First-principles data

Q: What does HSE06 give for the oxygen vacancy complexed with 2 H in the vicinity of the interface of amorphous Al2O3 with bixbyite-type In2O3(001) (2.4 Å into the bixbyite In2O3 from interface 1) (remark: one site in one model; one charge is only metastable; this method missed its lab check)?
A: The E(+2/0) − EV in bixbyite In2O3 is 3.40 eV.